Calculated properties

crystal, symmetry, observed, method, remark, result
Pm-3m CoGa(110) on P63mc CdSe(11-20), -, -, r2SCAN+rVV10, -, shortest film–substrate distance 2.44 Å; potential step due to the interface dipole 0.456 eV
film of cubic NaF(100) on antifluorite Li2O(111), -, -, r2SCAN+rVV10 with HSE06 band edges, -, VBM of NaF relative to Li2O -3.81 eV; CBM of NaF relative to Li2O -1.64 eV
BiGaGe7O18, "P-1, triclinic", -, derived from HSE06 and from an estimate of the branch point (r2SCAN), -, E_BP − E_CBM (shifted) 0.74 eV
film of PbFCl-type BaHCl(001) on rhombohedral SrZrN2(10-14), -, -, r2SCAN+rVV10 with HSE06 band edges, -, VBM of BaHCl relative to SrZrN2 -2.67 eV; CBM of BaHCl relative to SrZrN2 0.612 eV
Y4HfN5, "I4/m, tetragonal", -, r²SCAN, -, density ρ 7.23 g cm⁻³; decomposition energy (negative if stable) 13 meV/atom; cohesive energy E_c 6.66 eV/atom; N(E_F) 0.14 per eV per atom
a-SrTiO3/4H-SiC, -, -, r2SCAN with hybrid band edges, a learned potential made the glass; this method failed a lab check: barrier for electrons, conduction band discontinuity (SrTiO3 relative to 4H-SiC) 0.0180 eV
"hexagonal Nb2GaC(0001)/hexagonal GaN(0001)A interface, coincidence cell 2", -, -, r2SCAN+rVV10, this method failed a lab check: work of separation, work of separation (WoS) 4.76 J/m^2
hexagonal Ti(10-10)/hexagonal BaNiO3(10-10) interface, -, -, r2SCAN+rVV10, this method failed a lab check: work of separation, work of separation (WoS) 7.50 J/m^2
film of cubic SrF2(111) on rhombohedral TlErS2(0001), -, -, r2SCAN+rVV10 with HSE06 band edges, 4f levels left out, VBM of SrF2 relative to TlErS2 -5.60 eV; CBM of SrF2 relative to TlErS2 1.66 eV
"In0.6875Ga0.3125As/In0.625Al0.375As heterostructure, (001) orientation, at the in-plane lattice constant of In0.75Al0.25As", -, -, HSE06 + SOC, -, CBM of In0.625Al0.375As relative to In0.6875Ga0.3125As 0.461 eV; VBM of In0.6875Ga0.3125As relative to In0.625Al0.375As 0.178 eV; calculated band gap E_g of In0.6875Ga0.3125As 0.405 eV; calculated band gap E_g of In0.625Al0.375As 1.04 eV
"film of hexagonal MoSe2(0001) on hexagonal WSe2(0001), coincidence cell 2", -, "the interface of WSe2 with MoSe2: valence band offset 300 meV (WSe2's edge is the higher, monolayer heterobilayer, valence band edge at K, sub-micrometer ARPES)", r2SCAN+rVV10 with HSE06 band edges, -, VBM of MoSe2 relative to WSe2 -0.235 eV; CBM of MoSe2 relative to WSe2 -0.250 eV
Fm-3m SrSe(100) on P-3m1 SrMg2As2(10-11), -, -, r2SCAN+rVV10 with HSE06 band edges, -, VBM of SrSe relative to SrMg2As2 -1.09 eV; CBM of SrSe relative to SrMg2As2 -0.00480 eV